DFT results

DFT-r2SCAN predicts that AlLa3Ru in P-1 has an unscreened plasma frequency of 2.06 eV, a square root of the mean-square Fermi velocity of 2.90 ×10⁵ m/s, an electrical resistivity times electron MFP of 37.0 ×10⁻¹⁶ Ω m², a lowest Drude plasma frequency of 1.74 eV, a maximum Drude plasma frequency of 2.38 eV and a ρλ product along the best axis of 28.6 ×10⁻¹⁶ Ω m². DFT-r2SCAN predicts that CrHfSi in P4/nmm has an unscreened plasma frequency of 3.40 eV, a square root of the mean-square Fermi velocity of 4.29 ×10⁵ m/s, an electrical resistivity times electron MFP of 19.1 ×10⁻¹⁶ Ω m², a lowest Drude plasma frequency of 1.99 eV, a maximum Drude plasma frequency of 3.92 eV and a ρλ product along the best axis of 14.5 ×10⁻¹⁶ Ω m². DFT-r2SCAN predicts that Al4Ga3V2 in C2/m has an unscreened plasma frequency of 2.38 eV, a square root of the mean-square Fermi velocity of 3.03 ×10⁵ m/s, an electrical resistivity times electron MFP of 28.2 ×10⁻¹⁶ Ω m², a lowest Drude plasma frequency of 2.13 eV, a maximum Drude plasma frequency of 2.78 eV and a ρλ product along the best axis of 21.4 ×10⁻¹⁶ Ω m². DFT-r2SCAN gives Cu5Ni4Pd4 in I4/m an unscreened plasma frequency of 4.30 eV, a square root of the mean-square Fermi velocity of 3.51 ×10⁵ m/s, an electrical resistivity times electron MFP of 13.9 ×10⁻¹⁶ Ω m², a lowest Drude plasma frequency of 4.29 eV, a maximum Drude plasma frequency of 4.31 eV and a ρλ product along the best axis of 12.5 ×10⁻¹⁶ Ω m². DFT-r2SCAN gives MnSiY in P4/nmm an unscreened plasma frequency of 0.91 eV, a square root of the mean-square Fermi velocity of 1.30 ×10⁵ m/s, an electrical resistivity times electron MFP of 83.0 ×10⁻¹⁶ Ω m², a lowest Drude plasma frequency of 0.83 eV, a maximum Drude plasma frequency of 1.05 eV and a ρλ product along the best axis of 64.2 ×10⁻¹⁶ Ω m². DFT-r2SCAN predicts that Nb6VZn in I4/mmm has an unscreened plasma frequency of 4.14 eV, a square root of the mean-square Fermi velocity of 3.33 ×10⁵ m/s, an electrical resistivity times electron MFP of 10.4 ×10⁻¹⁶ Ω m², a lowest Drude plasma frequency of 2.83 eV, a maximum Drude plasma frequency of 4.66 eV and a ρλ product along the best axis of 8.34 ×10⁻¹⁶ Ω m². DFT-r2SCAN gives Pt2RhSn3Y3 in P-62m an unscreened plasma frequency of 3.65 eV, a square root of the mean-square Fermi velocity of 5.31 ×10⁵ m/s, an electrical resistivity times electron MFP of 20.2 ×10⁻¹⁶ Ω m², a lowest Drude plasma frequency of 2.69 eV, a maximum Drude plasma frequency of 5.05 eV and a ρλ product along the best axis of 10.6 ×10⁻¹⁶ Ω m². DFT-r2SCAN predicts that In3Mg4Sn in Pmma has an unscreened plasma frequency of 7.11 eV, a square root of the mean-square Fermi velocity of 10.6 ×10⁵ m/s, an electrical resistivity times electron MFP of 11.0 ×10⁻¹⁶ Ω m², a lowest Drude plasma frequency of 6.45 eV, a maximum Drude plasma frequency of 7.49 eV and a ρλ product along the best axis of 10.3 ×10⁻¹⁶ Ω m². DFT-r2SCAN gives Mg2Pd2Si in C2/c an unscreened plasma frequency of 4.55 eV, a square root of the mean-square Fermi velocity of 6.52 ×10⁵ m/s, an electrical resistivity times electron MFP of 16.5 ×10⁻¹⁶ Ω m², a lowest Drude plasma frequency of 3.40 eV, a maximum Drude plasma frequency of 5.66 eV and a ρλ product along the best axis of 11.0 ×10⁻¹⁶ Ω m². DFT-r2SCAN predicts that AuNb5Ta6 in Immm has an unscreened plasma frequency of 3.95 eV, a square root of the mean-square Fermi velocity of 3.28 ×10⁵ m/s, an electrical resistivity times electron MFP of 11.3 ×10⁻¹⁶ Ω m², a lowest Drude plasma frequency of 3.64 eV, a maximum Drude plasma frequency of 4.13 eV and a ρλ product along the best axis of 10.5 ×10⁻¹⁶ Ω m². DFT-r2SCAN gives Cu2ScSn2 in I4/mmm an unscreened plasma frequency of 4.19 eV, a square root of the mean-square Fermi velocity of 6.94 ×10⁵ m/s, an electrical resistivity times electron MFP of 20.6 ×10⁻¹⁶ Ω m², a lowest Drude plasma frequency of 4.18 eV, a maximum Drude plasma frequency of 4.20 eV and a ρλ product along the best axis of 18.2 ×10⁻¹⁶ Ω m². DFT-r2SCAN predicts that In5La6Mg in Cmmm has an unscreened plasma frequency of 2.43 eV, a square root of the mean-square Fermi velocity of 3.34 ×10⁵ m/s, an electrical resistivity times electron MFP of 32.6 ×10⁻¹⁶ Ω m², a lowest Drude plasma frequency of 2.27 eV, a maximum Drude plasma frequency of 2.58 eV and a ρλ product along the best axis of 30.3 ×10⁻¹⁶ Ω m². DFT-r2SCAN predicts that Au6Ba2GeSb in C2/m has an unscreened plasma frequency of 4.26 eV, a square root of the mean-square Fermi velocity of 7.27 ×10⁵ m/s, an electrical resistivity times electron MFP of 21.2 ×10⁻¹⁶ Ω m², a lowest Drude plasma frequency of 3.00 eV, a maximum Drude plasma frequency of 5.66 eV and a ρλ product along the best axis of 13.3 ×10⁻¹⁶ Ω m². DFT-r2SCAN gives W5CrIr6 in Immm an unscreened plasma frequency of 4.59 eV, a square root of the mean-square Fermi velocity of 5.23 ×10⁵ m/s, an electrical resistivity times electron MFP of 13.2 ×10⁻¹⁶ Ω m², a lowest Drude plasma frequency of 3.84 eV, a maximum Drude plasma frequency of 5.64 eV and a ρλ product along the best axis of 8.65 ×10⁻¹⁶ Ω m². DFT-r2SCAN predicts that Cu4Ni2Zr3 in P-62m has an unscreened plasma frequency of 3.44 eV, a square root of the mean-square Fermi velocity of 3.48 ×10⁵ m/s, an electrical resistivity times electron MFP of 15.2 ×10⁻¹⁶ Ω m², a lowest Drude plasma frequency of 2.58 eV, a maximum Drude plasma frequency of 4.72 eV and a ρλ product along the best axis of 8.99 ×10⁻¹⁶ Ω m². DFT-r2SCAN predicts that PtSc2Zn in P4/mmm has an unscreened plasma frequency of 4.70 eV, a square root of the mean-square Fermi velocity of 5.12 ×10⁵ m/s, an electrical resistivity times electron MFP of 12.1 ×10⁻¹⁶ Ω m², a lowest Drude plasma frequency of 4.36 eV, a maximum Drude plasma frequency of 5.32 eV and a ρλ product along the best axis of 10.5 ×10⁻¹⁶ Ω m². r²SCAN+rVV10 gives La6InSe5 in C2/m an unscreened plasma frequency of 3.20 eV, a square root of the mean-square Fermi velocity of 4.97 ×10⁵ m/s, an electrical resistivity times electron MFP of 24.7 ×10⁻¹⁶ Ω m², a lowest Drude plasma frequency of 3.02 eV, a maximum Drude plasma frequency of 3.35 eV and a ρλ product along the best axis of 23.0 ×10⁻¹⁶ Ω m². DFT-r2SCAN predicts that Ag2SnSr2 in P4/mbm has an unscreened plasma frequency of 3.85 eV, a square root of the mean-square Fermi velocity of 6.35 ×10⁵ m/s, an electrical resistivity times electron MFP of 22.3 ×10⁻¹⁶ Ω m², a lowest Drude plasma frequency of 2.88 eV, a maximum Drude plasma frequency of 5.29 eV and a ρλ product along the best axis of 12.6 ×10⁻¹⁶ Ω m². DFT-r2SCAN predicts that PdAgSn2 in P-3m1 has an unscreened plasma frequency of 6.89 eV, a square root of the mean-square Fermi velocity of 10.6 ×10⁵ m/s, an electrical resistivity times electron MFP of 11.3 ×10⁻¹⁶ Ω m², a lowest Drude plasma frequency of 5.64 eV, a maximum Drude plasma frequency of 7.43 eV and a ρλ product along the best axis of 10.0 ×10⁻¹⁶ Ω m². DFT-r2SCAN predicts that Hf2TiNi4As4 in Pm has an unscreened plasma frequency of 1.08 eV, a square root of the mean-square Fermi velocity of 1.90 ×10⁵ m/s, an electrical resistivity times electron MFP of 91.3 ×10⁻¹⁶ Ω m², a lowest Drude plasma frequency of 0.87 eV, a maximum Drude plasma frequency of 1.20 eV and a ρλ product along the best axis of 77.2 ×10⁻¹⁶ Ω m². DFT-r2SCAN predicts that YPtSn3 in Cmmm has an unscreened plasma frequency of 3.90 eV, a square root of the mean-square Fermi velocity of 7.62 ×10⁵ m/s, an electrical resistivity times electron MFP of 26.1 ×10⁻¹⁶ Ω m², a lowest Drude plasma frequency of 1.88 eV, a maximum Drude plasma frequency of 4.86 eV and a ρλ product along the best axis of 16.5 ×10⁻¹⁶ Ω m². DFT-r2SCAN predicts that Bi4Ni3 in C2/m has an unscreened plasma frequency of 4.91 eV, a square root of the mean-square Fermi velocity of 5.86 ×10⁵ m/s, an electrical resistivity times electron MFP of 12.9 ×10⁻¹⁶ Ω m², a lowest Drude plasma frequency of 3.78 eV, a maximum Drude plasma frequency of 5.76 eV and a ρλ product along the best axis of 10.1 ×10⁻¹⁶ Ω m². DFT-r2SCAN predicts that Ba2HfN4Nb in P4mm has an unscreened plasma frequency of 2.65 eV, a square root of the mean-square Fermi velocity of 3.02 ×10⁵ m/s, an electrical resistivity times electron MFP of 23.3 ×10⁻¹⁶ Ω m², a lowest Drude plasma frequency of 2.21 eV, a maximum Drude plasma frequency of 2.84 eV and a ρλ product along the best axis of 20.8 ×10⁻¹⁶ Ω m². DFT-r2SCAN predicts that Pt2Al in Pnma has an unscreened plasma frequency of 4.17 eV, a square root of the mean-square Fermi velocity of 5.14 ×10⁵ m/s, an electrical resistivity times electron MFP of 15.8 ×10⁻¹⁶ Ω m², a lowest Drude plasma frequency of 3.30 eV, a maximum Drude plasma frequency of 4.89 eV and a ρλ product along the best axis of 12.6 ×10⁻¹⁶ Ω m².